Computed values

| compound | symmetry | system | theory | remark | surface energy [J m⁻²] |
|---|---|---|---|---|---|
| Pr$_{4}$Mg$_{5}$Ge$_{6}$ | Cmc2$_{1}$ | (011) facet | r2SCAN | - | 0.97 |
| Sc$_{2}$Ni$_{4}$Ga$_{3}$ | Cmce | (041) facet, spin-paired calculation | r2SCAN | - | 1.65 |
| CdAlSbTe | Pmn2$_{1}$ | (010) facet | r2SCAN+rVV10 | - | 0.35 |
| Mg$_{2}$GeSiN$_{4}$ | Pmn2$_{1}$ | (120) facet | r2SCAN | - | 1.74 |
| AgCrSnSe$_{2}$S$_{2}$ | Imm2 | (001) facet | r2SCAN | may be polar | 0.48 |
| layered perovskite distrontium titanate | - | (001) facet | r2SCAN+rVV10 | - | 0.91 |
| double perovskite Ba$_{2}$SmSbO$_{6}$ | - | (111) facet | r2SCAN | - | 1.54 |
| KCaBiCl$_{6}$ | P$\bar{3}$1c | (0001) facet | r2SCAN | - | 0.13 |
| Mn5As4 | Cmc21 | (001) surface | r2SCAN | - | 0.80 |
| Ta$_{3}$Ni$_{7}$ | P$\bar{1}$ | ($\bar{1}$11) facet, spin-paired calculation | r2SCAN+rVV10 | - | 3.12 |
| Cu$_{3}$SeBr$_{2}$ | Imm2 | (141) facet | r2SCAN | - | 0.20 |
| Sc$_{3}$Se$_{4}$ | Cmmm | (111) facet | r2SCAN | - | 0.64 |